r²SCAN predicts that trigonal N3 Nb1 Ta2 (P3) has a length of lattice vector a of 5.216 angstrom, a c of 5.819 angstrom, a mass density of 12.03 g/cc and a nearest-neighbor distance averaged over all atoms of 2.085 angstrom.
GGA-PBE predicts that L11 PtCu (+2% [0001] uniaxial strain) has a length of lattice vector a of 2.723 angstrom, a c of 13.26 angstrom, a mass density of 15.13 g/cc, a nearest-neighbor distance averaged over all atoms of 2.712 angstrom, a shortest Cu nearest-neighbour distance of 2.712 angstrom and a largest Cu–ligand distance in the first coordination shell of 2.723 angstrom. As measured, unstrained PtCu (hongshiite, R-3m) has a density of 15.63 g/cm³. As measured, unstrained PtCu (L1_1 (rhombohedral, ordered), R-3m) has a = 2.7, c = 12.9 Å.
GGA-PBE gives orthorhombic Nb1 O6 Pb2 Sc1 (Pmm2) a length of lattice vector a of 4.006 angstrom, a unit cell dimension b of 8.083 angstrom, a c of 4.485 angstrom, a mass density of 7.413 g/cc, a nearest-neighbor distance averaged over all atoms of 2.038 angstrom and a shortest Sc nearest-neighbour distance of 1.983 angstrom.
GGA-PBE predicts that Mg2CuO3 (Immm) (-1.6% uniaxial strain along [010]) has a length of lattice vector a of 3.039 angstrom, a unit cell dimension b of 4.175 angstrom, a c of 9.083 angstrom, a mass density of 4.616 g/cc, a nearest-neighbor distance averaged over all atoms of 2.088 angstrom and a shortest Mg nearest-neighbour distance of 2.088 angstrom.
GGA-PBEsol predicts that trigonal Ge1 Se1 Sn2 Te2 (P$\bar{3}$m1) has a length of lattice vector a of 4.254 angstrom, a c of 10.58 angstrom, a mass density of 6.453 g/cc, a nearest-neighbor distance averaged over all atoms of 2.975 angstrom, a shortest Ge nearest-neighbour distance of 2.968 angstrom and a largest Ge–ligand distance in the first coordination shell of 2.968 angstrom.
GGA-PBE gives rhombohedral Pb2 S1 Te1 (R$\bar{3}$m) (+3% (0001) biaxial strain) a length of lattice vector a of 4.571 angstrom, a c of 21.09 angstrom, a mass density of 7.493 g/cc, a nearest-neighbor distance averaged over all atoms of 3.123 angstrom, a shortest S nearest-neighbour distance of 3.072 angstrom and a largest S–ligand distance in the first coordination shell of 3.072 angstrom.
GGA-PBE gives LaFe3Si2 (P6/mmm) (+1.2% biaxial strain in the (0001) plane) a length of lattice vector a of 5.368 angstrom, a c of 3.665 angstrom, a mass density of 6.585 g/cc, a nearest-neighbor distance averaged over all atoms of 2.516 angstrom, a shortest La nearest-neighbour distance of 3.099 angstrom and a largest La–ligand distance in the first coordination shell of 3.250 angstrom.
GGA-PBEsol gives tetragonal Mo1 O12 W3 (I4mm) a length of lattice vector a of 7.524 angstrom, a c of 7.877 angstrom, a mass density of 6.252 g/cc, a nearest-neighbor distance averaged over all atoms of 1.826 angstrom, a shortest W nearest-neighbour distance of 1.753 angstrom and a largest W–ligand distance in the first coordination shell of 1.904 angstrom.
GGA-PBE predicts that Os2B3C (Pmn21) (at 4 GPa) has a length of lattice vector a of 2.835 angstrom, a unit cell dimension b of 8.298 angstrom, a c of 4.599 angstrom, a mass density of 13.04 g/cc, a nearest-neighbor distance averaged over all atoms of 1.870 angstrom and a shortest B nearest-neighbour distance of 1.672 angstrom.
GGA-PBE predicts that Ga3AlP4 (Amm2) has a length of lattice vector a of 3.895 angstrom, a unit cell dimension b of 7.789 angstrom, a c of 11.01 angstrom, a mass density of 3.580 g/cc, a nearest-neighbor distance averaged over all atoms of 2.383 angstrom and a shortest Al nearest-neighbour distance of 2.380 angstrom.
GGA-PBE predicts that orthorhombic Co2 Ga6 La1 Ru1 (Cmcm) has a length of lattice vector a of 7.076 angstrom, a unit cell dimension b of 24.34 angstrom and a c of 4.159 angstrom.
r²SCAN predicts that monoclinic Ge4 Sn1 Te5 (Cm) (+2.4% (001) biaxial strain) has a length of lattice vector a of 7.530 angstrom, a unit cell dimension b of 21.77 angstrom, a c of 4.380 angstrom, a mass density of 5.863 g/cc, a nearest-neighbor distance averaged over all atoms of 2.860 angstrom and a shortest Te nearest-neighbour distance of 2.823 angstrom.
GGA-PBEsol predicts that orthorhombic strontium titanium trioxide (Imma) has a length of lattice vector a of 5.507 angstrom, a unit cell dimension b of 7.779 angstrom, a c of 5.523 angstrom, a mass density of 5.151 g/cc, a nearest-neighbor distance averaged over all atoms of 2.080 angstrom and a shortest Ti nearest-neighbour distance of 1.953 angstrom. In experiments on SrTiO3 (Pm-3m), the density is 5.13 g/cm³ (specific gravity).
GGA-PBE predicts that TbFe4P12 (Im-3) has a length of lattice vector a of 7.782 angstrom. Experimentally, it has a = 7.793 Å (filled skutterudite).
GGA-PBE gives monoclinic Mg1 O2 Zn1 (Cm) (+4.5% [001] uniaxial strain) a length of lattice vector a of 10.61 angstrom, a unit cell dimension b of 6.490 angstrom, a c of 8.073 angstrom, a mass density of 4.064 g/cc, a nearest-neighbor distance averaged over all atoms of 1.998 angstrom and a shortest Zn nearest-neighbour distance of 2.008 angstrom.
LDA gives monoclinic Cd5 Hg3 Te8 (Pm) (+3% (010) biaxial strain) a length of lattice vector a of 8.093 angstrom, a unit cell dimension b of 4.421 angstrom, a c of 15.36 angstrom, a mass density of 6.600 g/cc, a nearest-neighbor distance averaged over all atoms of 2.810 angstrom and a shortest Hg nearest-neighbour distance of 2.816 angstrom.
r²SCAN gives trigonal As5 Ga5 In1 Sb1 (P3m1) (+1% (0001) biaxial strain) a length of lattice vector a of 4.157 angstrom, a c of 20.11 angstrom, a mass density of 5.294 g/cc, a nearest-neighbor distance averaged over all atoms of 2.477 angstrom, a shortest In nearest-neighbour distance of 2.592 angstrom and a largest In–ligand distance in the first coordination shell of 2.821 angstrom.
GGA-PBEsol predicts that orthorhombic Ge2 Si1 Sn1 (Fmm2) (+3% (001) biaxial strain) has a length of lattice vector a of 4.251 angstrom, a unit cell dimension b of 10.18 angstrom, a c of 9.995 angstrom, a mass density of 4.484 g/cc, a nearest-neighbor distance averaged over all atoms of 2.480 angstrom and a shortest Si nearest-neighbour distance of 2.444 angstrom.
GGA-PBEsol predicts that ilmenite zinc tin trioxide has a length of lattice vector a of 5.315 angstrom, a c of 14.04 angstrom, a mass density of 6.731 g/cc, a nearest-neighbor distance averaged over all atoms of 2.033 angstrom, a shortest O nearest-neighbour distance of 2.029 angstrom and a largest O–ligand distance in the first coordination shell of 2.284 angstrom. Measurements on it find a = 5.284, c = 14.091 Å (ilmenite, powder X-ray diffraction).
r²SCAN predicts that hexagonal Ni6 Si6 Zr1 (P6/mmm) has a length of lattice vector a of 4.914 angstrom, a c of 7.524 angstrom, a mass density of 6.458 g/cc, a nearest-neighbor distance averaged over all atoms of 2.368 angstrom, a shortest Zr nearest-neighbour distance of 2.593 angstrom and a largest Zr–ligand distance in the first coordination shell of 3.100 angstrom.
GGA-PBEsol gives orthorhombic Al1 Co2 Ir1 Ti2 (Amm2) (+0.75% (100) biaxial strain) a length of lattice vector a of 3.827 angstrom, a unit cell dimension b of 3.791 angstrom, a c of 10.92 angstrom, a mass density of 9.072 g/cc, a nearest-neighbor distance averaged over all atoms of 2.527 angstrom and a shortest Al nearest-neighbour distance of 2.574 angstrom.
r²SCAN gives H2ZrTeO6 (R-3) a length of lattice vector a of 4.653 angstrom, a c of 14.66 angstrom, a mass density of 5.743 g/cc, a nearest-neighbor distance averaged over all atoms of 1.561 angstrom, a shortest H nearest-neighbour distance of 1.447 angstrom and a largest H–ligand distance in the first coordination shell of 1.447 angstrom.
r2SCAN+D3(BJ) gives trigonal S1 Se1 Sn1 (P3m1) (P3m1 chemical order, 40% hetero-pairs) a length of lattice vector a of 3.743 angstrom, a c of 30.42 angstrom, a mass density of 5.168 g/cc and a nearest-neighbor distance averaged over all atoms of 2.632 angstrom.
GGA-PBEsol predicts that tetragonal Ba1 Cu1 Ga1 P2 (I$\bar{4}$m2) has a length of lattice vector a of 3.892 angstrom, a c of 13.01 angstrom, a mass density of 5.603 g/cc, a nearest-neighbor distance averaged over all atoms of 2.599 angstrom, a shortest Ga nearest-neighbour distance of 2.426 angstrom and a largest Ga–ligand distance in the first coordination shell of 2.426 angstrom.